| compound | system | method | result |
|---|---|---|---|
| otherwise H-saturated Si(001)(2×1) containing rebonded SB steps | reaction SbCl3(g) → SbCl2* + Cl* (dissociative adsorption) at two neighbouring rebonded atoms at a step's foot (bare Si and bare Si), in-plane supercell area 4.73 nm² | r2SCAN+rVV10 | zero-point correction to the reaction energy (from the separated reactants to the product) 0.04 eV |
| otherwise H-saturated Si(001)(2×1) | reaction Br* + H* → HBr(g) (recombinative desorption) at the two atoms of one dimer (Si-Br and Ge-H), in-plane supercell area 2.36 nm² | r2SCAN+rVV10 | zero-point correction to the reaction energy (to the separated products) -0.08 eV |